{"formula": "C3 Ga2 Sc5", "sg": "R-3m", "xc": "MACE-MPA-0 (machine-learned potential)", "V/N [Å³/atom]": 16.2}